Simulation summary

* AlInIr6 (P4/mmm, no. 123): HSE06 calculated bandgap 0.00 eV
* Al2AgS4 (P-42m, no. 111), biaxial ε∥ = +0.5%, (001) plane: HSE06 calculated bandgap 0.00 eV
* LuBaP2O8 (P-3m1, no. 164), biaxial ε∥ = +2%, (0001) plane: r2SCAN cell volume per atom 16.0 Å³ per atom
* In2Cu3Sb (Amm2, no. 38): LDA (remark: doubtful: it includes the strain energy of another functional's geometry) formation energy per atom 0.17 eV per atom
* Ga2Au2Pd3 (C2/m, no. 12): PET-OMAD-S (machine-learned potential) cell volume per atom 15.6 Å³ per atom
* RbOsF6 (R-3m): LAK total magnetic moment per atom 0.38 Bohr magnetons per atom
* MoKCsOF5 (Imm2, no. 44), biaxial ε∥ = -1%, (010) plane: HSE06 largest local magnetic moment (spin contribution) 0.909 Bohr magnetons, strain energy 0.518 meV per atom, half-trace of the in-plane stress tensor (compression negative) -0.154 GPa
* Pt2VS2Se4 (P-3m1, no. 164), ferromagnetic order: rev-vdW-DF2 electronic DOS in a window of about ±0.4 eV centered on the Fermi energy 0.454 states/eV per atom, spin polarization near EF 63.49 %, largest local magnetic moment (spin contribution) 1.468 Bohr magnetons